Calculated properties

Crystal & Symmetry & Case & Method & CBM depth below vacuum [eV] \\
\hline
orthorhombic TlF & Pbcm & sheet, 3 layers & HSE06@PBE & 2.47 \\